Calculated properties

According to MACE-MPA-0 (machine-learned potential), tetragonal AuAlTi2O6 (gold aluminum titanium oxide) [P4/mmm] has a lowest optical phonon at the zone centre (negative if imaginary) of -337.3 cm⁻¹. At the PBEsol level, rhombohedral Zr-Co-Ni-Zn compound Zr4Co2NiZn [R-3m] shows a lowest optical phonon at the zone centre (negative if imaginary) of -29.18 cm⁻¹. At the PBEsol level, trigonal GeSi5 [P-3m1] shows a lowest optical phonon at the zone centre (negative if imaginary) of 54.19 cm⁻¹. At the SevenNet-0 (machine-learned potential) level, tetragonal CaNiSb2 (calcium nickel antimonide) [P4/nmm] shows a lowest optical phonon at the zone centre (negative if imaginary) of -58.08 cm⁻¹. According to r2SCAN, rhombohedral Sr4Se3 (strontium selenide) [R-3m] has a lowest optical phonon at the zone centre (negative if imaginary) of 43.82 cm⁻¹. At the PET-OMat-S (machine-learned potential) level, Cd3GeTe4 [Pm-3m] shows a lowest optical phonon at the zone centre (negative if imaginary) of -96.68 cm⁻¹. According to MACE-MPA-0 (machine-learned potential), monoclinic ordered HgS0.4Se0.2Te0.4 [C2/m] has a lowest optical phonon at the zone centre (negative if imaginary) of -41.43 cm⁻¹. According to PBEsol, AuBe5-type UNi5 (+3% (111) biaxial strain) has a lowest optical phonon at the zone centre (negative if imaginary) of 77.59 cm⁻¹. According to PBEsol, tetragonal PbMgSeTe [P4mm] has a lowest optical phonon at the zone centre (negative if imaginary) of -85.11 cm⁻¹. According to PET-OMat-S (machine-learned potential), orthorhombic Ru-Cu-Pt-Ni compound Ru3CuPtNi7 [Pmmm] has a lowest optical phonon at the zone centre (negative if imaginary) of 83.39 cm⁻¹. According to HSE06, tetragonal ordered PtNiGe0.5Si0.5 [P4mm] has a lowest optical phonon at the zone centre (negative if imaginary) of 94.26 cm⁻¹. According to rVV10, orthorhombic PbH3BrClF [Pnma] (under 1 GPa pressure) has a lowest optical phonon at the zone centre (negative if imaginary) of 17.21 cm⁻¹. At the PET-OMat-S (machine-learned potential) level, trigonal Zn6STe5 [P3m1] shows a lowest optical phonon at the zone centre (negative if imaginary) of 24.88 cm⁻¹. According to rVV10, trigonal TaPt4Se8Te2 [P3m1] has a lowest optical phonon at the zone centre (negative if imaginary) of 16.16 cm⁻¹. According to MACE-MPA-0 (machine-learned potential), monoclinic Pt-Co-Ru-Cu compound Pt4CoRuCu8 [P2/m] has a lowest optical phonon at the zone centre (negative if imaginary) of 37.02 cm⁻¹. At the PET-OMAD-S (machine-learned potential) level, AgGe2P3 [Imm2] shows a lowest optical phonon at the zone centre (negative if imaginary) of 65.43 cm⁻¹. According to PBEsol, cubic V4N (vanadium nitride) [Pm-3m] has a lowest optical phonon at the zone centre (negative if imaginary) of 192.1 cm⁻¹. According to HSE06, orthorhombic Ti-Co-Al compound Ti2Co2Al [Immm] has a lowest optical phonon at the zone centre (negative if imaginary) of 85.83 cm⁻¹. At the PET-MAD-S 1.6 (machine-learned potential) level, RaMgAsH [P3m1] shows a lowest optical phonon at the zone centre (negative if imaginary) of 79.87 cm⁻¹. At the vdW-DF3-opt2 level, Ba2N [R-3m] shows a lowest optical phonon at the zone centre (negative if imaginary) of 62.20 cm⁻¹. At the SevenNet-0 (machine-learned potential) level, rhombohedral AgIn2Br7 (silver indium bromide) [R-3m] shows a lowest optical phonon at the zone centre (negative if imaginary) of -73.08 cm⁻¹. According to EAM (force field), trigonal Ni-Cu compound Ni5Cu7 [P3m1] has a lowest optical phonon at the zone centre (negative if imaginary) of 29.16 cm⁻¹. According to SevenNet-l3i5+D3(BJ) (machine-learned potential), cubic perovskite barium metasilicate has a lowest optical phonon at the zone centre (negative if imaginary) of -228.4 cm⁻¹. According to SevenNet-l3i5 (machine-learned potential), tetragonal Cu-Ni-In compound CuNi2In [I-4m2] has a lowest optical phonon at the zone centre (negative if imaginary) of 106.8 cm⁻¹. At the PBEsol level, cubic Ca-Pb compound CaPb3 [Pm-3m] shows a lowest optical phonon at the zone centre (negative if imaginary) of 42.40 cm⁻¹. At the PET-OMat-S (machine-learned potential) level, monoclinic K2TiBr4I2 [C2/m] shows a lowest optical phonon at the zone centre (negative if imaginary) of -30.35 cm⁻¹. At the SevenNet-0 (machine-learned potential) level, orthorhombic La6GePb2 [Amm2] (remark: doubtful) shows a lowest optical phonon at the zone centre (negative if imaginary) of 29.10 cm⁻¹. According to Stillinger-Weber (force field), rhombohedral ordered Cd0.2Hg0.4Zn0.4S [R3m] has a lowest optical phonon at the zone centre (negative if imaginary) of 38.84 cm⁻¹. According to PBEsol, Mo5Ru3Ni2 [Cm] has a lowest optical phonon at the zone centre (negative if imaginary) of -88.59 cm⁻¹. According to PET-OMat-S (machine-learned potential), orthorhombic Ba2Pd3SiZn4 [C222] has a lowest optical phonon at the zone centre (negative if imaginary) of -32.95 cm⁻¹. According to PET-MAD-S 1.6 (machine-learned potential), orthorhombic rubidium germanium trichloride [Cmcm] has a lowest optical phonon at the zone centre (negative if imaginary) of -147.9 cm⁻¹. At the PBEsol level, hexagonal CoMoAs2 (cobalt molybdenum arsenide) [P6_3/mmc] shows a lowest optical phonon at the zone centre (negative if imaginary) of 112.2 cm⁻¹.